Computed values

Formula  Space group  System  Theory  Remark  Result
alpha-quartz GeO2  P3121  Al on Ge's site next to Si on Ge's site, charge +1, spin 1, about C1 symmetry, nucleus: Al with 4 O at 1.68 to 1.84 Å, part of the defect, 1.84 Å from the atom with the most spin  DD-PBE0 on HSE06 geometries  -  quadrupole coupling eQVzz/h of ²⁷Al -18.8 MHz; net spin on the atom (in its Voronoi cell) -0.016 electrons
extra O atom at an interstitial site near the amorphous Al<sub>2</sub>O<sub>3</sub>/amorphous SiO<sub>2</sub> interface  -  0.1 Å deep in the a-SiO<sub>2</sub> layer measured from interface 2, with bonds to 1 Al and 1 O when charged +1, and to 3 Al when charged -2  TASK  one site in one model; not converged with the cell's size; the same calculation in HSE06 missed its lab check  effective correlation energy U (charge 0) -0.23 eV
Mo(CH2CHCH2)(CO)2* → Mo(CO)2* + CH2CHCH2* on Mo(111)  -  -  optB88-vdW//rev-vdW-DF2  the same calculation in rev-vdW-DF2 missed its lab check; the barrier may be far too high, as the path may not begin at the reactant's lowest pose  activation barrier from the adsorbed reactant 0.70 eV
amorphous InGaZnO<sub>4</sub> with 6.9 OH/nm²  -  reaction O-H* + Si2Cl6 → O-Si(SiCl3)Cl2* + HCl (first ligand exchange; SiCl3 = trichlorosilyl), lateral cell area of 1.16 nm²  transition-state theory on ωB97M-V//r²SCAN+rVV10  r2SCAN+rVV10 missed its lab check on barriers; a barrierless path may exist; a higher saddle may lie on the way; a lower path may exist; one patch of a glass that a learned potential made  log10 of the rate of crossing the barrier in s⁻¹ (from the gas at 1 Torr, per free site, 300 °C) 4.2; log10 of the rate of crossing the barrier in s⁻¹ (from the gas at 1 Torr, per free site, 400 °C) 3.5
conversion of adsorbed CH<sub>3</sub>NC(CH<sub>3</sub>)O and adsorbed oxygen into adsorbed CH<sub>3</sub>C(O)NCH<sub>2</sub> and adsorbed OH on Ni(111)  -  -  rev-vdW-DF2  the program warned about an electronic state  C-H distance in the transition state (breaking bond) 1.67 Å; H-O distance in the transition state (forming bond) 1.06 Å; magnitude of the transition state's imaginary frequency (rigid slab) 484 cm-1; net Bader charge on the adsorbate in the transition state -1.03 e; zero-point correction to the forward barrier -0.14 eV
β-phase Si<sub>3</sub>N<sub>4</sub> (0001) surface with areal densities of 6.0 NH<sub>2</sub>/nm² and 6.0 NH/nm²  -  band of the Si-N stretch of NH2 bonded to Mo and Si (one mode per cell) at the reacting site after the step Mo(CO)6 → Mo(CO)5* + CO, A<sub>cell</sub> = 1.5 nm²  rev-vdW-DF2  not checked against measurements; the product may have lower forms  infrared intensity (per cell, field normal to the surface) 56 km/mol
Sr-substituted polar orthorhombic Hf<sub>0.5</sub>Zr<sub>0.5</sub>O<sub>2</sub> with Sr on 3.12% of cation sites, having compensating vacancies on 1.56% and uncompensated vacancies on 3.12% of its O sites  -  fully relaxed, single Zr<sub>16</sub>Hf<sub>15</sub>SrO<sub>61</sub> SQS  DFT-r2SCAN  not checked against measurements  mean static permittivity (at fixed strain) 24.9; mean optical permittivity 5.23; static permittivity along the long axis a (at fixed strain) 22.3; static permittivity along b (at fixed strain) 26.3; static permittivity along the polar axis c (at fixed strain) 26.3
monoclinic Ga<sub>2</sub>O<sub>3</sub>  -  Si-Be pair (Si<sub>Ga</sub>–Be<sub>Ga</sub>), charge 0, at a 4-fold site of Ga, C1 symmetry, local vibrational mode: the 3rd highest of 4  DFT-r2SCAN  may lie within the host's longitudinal optical band  share of the mode's kinetic energy (on the defect's Si) 0.31; share of the mode's kinetic energy (on an O 1.67 Å from the defect's Si, the higher in share of 2 such) 0.31; share of the mode's kinetic energy (on an O 1.67 Å from the defect's Si, the lower in share of 2 such) 0.11; share of the mode's kinetic energy (on an O 1.65 Å from the defect's Si) 0.03
In-Ga-O in the amorphous phase (In:Ga at. ratio 2:1)  -  O atom (bonded to 3 In and 1 Ga at 2.06 to 2.24 Å), sample 4, generated by quenching, no defect introduced  r²SCAN with semicore states  such values missed their lab check; a learned potential made the glass  quadrupole coupling C_Q of ¹⁷O -1.88 MHz
In adsorbed on free-standing single-layer GaS  -  -  rev-vdW-DF2  not checked against measurements  formation energy when neutral (from solid In) 1.45 eV
F–Si(100)(2×1) with one Si–F bond per dimer atom  -  C atom (in CH2O2; bonded to H and 2 O, and to Si of the surface) of reacted HCOOH (inserted into a surface Si-Si bond), 0.85 nm⁻² coverage  r²SCAN ΔSCF on r²SCAN+rVV10 geometries  other products may be lower  core-level C 1s binding energy (from the vacuum level of the adsorbate-free surface, calibrated to one measured line) 293.45 eV
anatase (TiO<sub>2</sub>)  -  diffusion of interstitial Cr, path: the lowest for long-range travel, charge +3  DFT-r2SCAN  a rival form or path lies close; the supercell may bias an open shell's anisotropy; not checked against measurements  migration barrier at a hydrostatic volume change of -1.5% 1.102 eV; migration barrier at a hydrostatic volume change of +1.5% 1.128 eV; migration barrier at -2% biaxial strain in the (001) plane 0.974 eV; migration barrier at +2% biaxial strain in the (001) plane 1.249 eV; migration barrier at -1% strain under uniaxial stress along [100] in the most favourable orientation 1.014 eV; migration barrier at +1% strain under uniaxial stress along [100] in the most favourable orientation 1.071 eV